## MgGaF5 (C2221)
r²SCAN results
density: 4.09 g/cm³
energy above competing phases: 17 meV/atom
cohesive energy: 4.56 eV/atom

## Al3Fe4 (P1, #1)
r²SCAN results
density: 5.70 g/cm³
energy above competing phases: 59 meV/atom
cohesive energy: 4.38 eV/atom
states at Fermi level: 0.52 per eV per atom

## Pb4AuRb3 (Pmmn, #59)
r2SCAN+rVV10 results
density: 6.68 g/cm³
energy above competing phases: -18 meV/atom
cohesive energy: 2.67 eV/atom

## MoTe (P6_3/m, #176)
r²SCAN results
density: 6.37 g/cm³
energy above competing phases: -12 meV/atom
cohesive energy: 4.23 eV/atom

## α-bismuth ferrite
r2SCAN+U results
density: 8.29 g/cm³
energy above competing phases: 4 meV/atom
lab value: density = 8.37 g/cm³

## half-Heusler ZrPdPb (F-43m)
r²SCAN results
density: 10.07 g/cm³
energy above competing phases: -106 meV/atom
cohesive energy: 4.84 eV/atom

## Sr3CdS4 (Pmmm)
r²SCAN results
density: 4.06 g/cm³
energy above competing phases: 68 meV/atom
cohesive energy: 4.27 eV/atom

## ordered Mg0.25Zn0.75S (P-43m, #215)
r2SCAN+rVV10 results
density: 3.60 g/cm³
energy above competing phases: 27 meV/atom
cohesive energy: 3.52 eV/atom

## NaAsS2 (P2_1/c, #14)
r2SCAN+rVV10 results
density: 2.96 g/cm³
energy above competing phases: -43 meV/atom
cohesive energy: 3.30 eV/atom
lab value: density = 2.86 g/cm³ (monoclinic, directly measured density)

## Ti2As (I4/mmm, #139)
r²SCAN results
density: 5.94 g/cm³
cohesive energy: 5.01 eV/atom
states at Fermi level: 0.603 per eV per atom

## ZnHf2B2 (P-6m2, #187)
r²SCAN results
density: 10.70 g/cm³
energy above competing phases: 110 meV/atom
cohesive energy: 5.95 eV/atom
states at Fermi level: 0.49 per eV per atom

## NaCl-type sodium bromide
r²SCAN results
density: 3.24 g/cm³
cohesive energy: 3.01 eV/atom
lab value: density = 3.202 g/cm³ (B1), cohesive energy = 139.5 kcal/mol (298 K)

## LiGeSbTe3 (P3m1)
r2SCAN+rVV10 results
density: 5.85 g/cm³
energy above competing phases: 34 meV/atom
cohesive energy: 3.00 eV/atom

## bromellite (beryllium oxide)
r²SCAN results
density: 3.03 g/cm³
energy above competing phases: -2964 meV/atom
cohesive energy: 6.30 eV/atom
lab value: density = 3.01 g/cm³ (α), cohesive energy = 281 kcal/mol (experimental atomization energy per formula unit)

## palmierite-type Ba3Nb2O8 (R-3m)
r²SCAN results
density: 5.32 g/cm³
energy above competing phases: 24 meV/atom
cohesive energy: 6.37 eV/atom

## Gd2S3-type yttrium oxide (Pnma, #62)
r²SCAN results
density: 5.86 g/cm³
energy above competing phases: 101 meV/atom
cohesive energy: 7.12 eV/atom
lab value: Y2O3 (Ia-3): cohesive energy = 6.92 eV per atom; Y2O3 (cubic, Ia-3): density = 5.03 g/cm³ (theoretical density)

## Mn4YBaP4 (P4/mmm, #123)
r²SCAN results
density: 5.14 g/cm³
energy above competing phases: 97 meV/atom
cohesive energy: 4.23 eV/atom
states at Fermi level: 0.29 per eV per atom

## K3AlO3 (C2/m)
r²SCAN results
density: 2.66 g/cm³
energy above competing phases: -20 meV/atom
cohesive energy: 4.27 eV/atom

## SrRuO3 (SRO) (Pnma, #62)
r²SCAN results
density: 6.48 g/cm³
energy above competing phases: -19 meV/atom
cohesive energy: 5.36 eV/atom
states at Fermi level: 0.24 per eV per atom
lab value: density = 6.484 g/cm³ (orthorhombic)

## Pd4Sr3As4 (Immm, #71)
r2SCAN+rVV10 results
density: 6.95 g/cm³
energy above competing phases: 20 meV/atom
cohesive energy: 4.23 eV/atom
states at Fermi level: 0.50 per eV per atom

## double perovskite MoCaSr2O6
r²SCAN results
density: 4.91 g/cm³
energy above competing phases: -23 meV/atom
cohesive energy: 5.76 eV/atom

## Ba(O2)2 (barium superoxide) (C2/c, #15)
r²SCAN results
density: 4.63 g/cm³
energy above competing phases: 58 meV/atom
cohesive energy: 3.89 eV/atom

## InSb3Se6 (P2_1/m, #11)
r2SCAN+rVV10 results
density: 5.67 g/cm³
energy above competing phases: 32 meV/atom
cohesive energy: 3.08 eV/atom

## AgCd2AlS4 (I-42m)
r2SCAN+rVV10 results
density: 4.41 g/cm³
energy above competing phases: 0 meV/atom
cohesive energy: 3.58 eV/atom

## Cd3TeSe2 (Cc, #9)
r2SCAN+rVV10 results
density: 5.68 g/cm³
energy above competing phases: 7 meV/atom
cohesive energy: 2.63 eV/atom

## VAl2O5 (C2/c, #15)
r2SCAN+U results
density: 4.18 g/cm³

## Ba3Nb2O18P4 (P-1, #2)
r2SCAN+rVV10 results
density: 4.18 g/cm³
energy above competing phases: 5 meV/atom
cohesive energy: 6.13 eV/atom

## Mo6NaSe8 (R-3, #148)
r²SCAN results
density: 6.36 g/cm³
energy above competing phases: 20 meV/atom
cohesive energy: 4.38 eV/atom
states at Fermi level: 0.59 per eV per atom

## half-Heusler SnPdZr
r2SCAN+rVV10 results
density: 8.26 g/cm³
energy above competing phases: -143 meV/atom
cohesive energy: 5.50 eV/atom
lab value: density = 8.32 g/cm³ (AgAsMg type, powder, X-ray density)

## MoNaO3F (P2_1/m, #11)
r²SCAN results
density: 3.83 g/cm³
energy above competing phases: -5 meV/atom
cohesive energy: 5.07 eV/atom

## Bi2InSr (P4/mmm, #123)
r2SCAN+rVV10 results
density: 8.41 g/cm³
energy above competing phases: 56 meV/atom
cohesive energy: 2.94 eV/atom
states at Fermi level: 0.37 per eV per atom

## SrLi4P2 (R-3m, #166)
r²SCAN results
density: 2.36 g/cm³
energy above competing phases: -13 meV/atom
cohesive energy: 3.09 eV/atom